Calculated properties

Calculations on AuF3 (R-3c) with r²SCAN yield a mass-specific isochoric heat capacity at 298 K of 0.352 J g⁻¹ K⁻¹.

Calculations on SrPdIrO6 (P-31c) (at 300 K) with r²SCAN yield a median mean free path of heat carriers of 26 nm, a median velocity of the phonons responsible for heat conduction of 2.4 km s⁻¹ and a median τ of heat-carrying phonons of 12 ps.